DFT results

r²SCAN run on cubic Al16Sb15Te (No. 217) finished: magnetic moment = 0.00 μB/atom
r²SCAN run on Th4P3 (Pm-3m) finished: magnetic moment = 0.00 μB/atom
rev-vdW-DF2 run on CuS2 (P-421m) finished: magnetic moment = 0.00 μB/atom
r2SCAN+rVV10 run on Ta2As (P4/nmm) finished: magnetic moment = 0.00 μB/atom
r²SCAN run on hexagonal BeAl2C2 (No. 194) finished: magnetic moment = 0.00 μB/atom
r2SCAN+rVV10 run on orthorhombic La3SbTe2 (No. 71) finished: magnetic moment = 0.00 μB/atom
HSEsol run on triclinic Cu2Hg3Ga2S2Cl6 (No. 2) finished: magnetic moment = 0.00 μB/atom
r²SCAN run on rhombohedral CuPN2 (No. 166) finished: magnetic moment = 0.00 μB/atom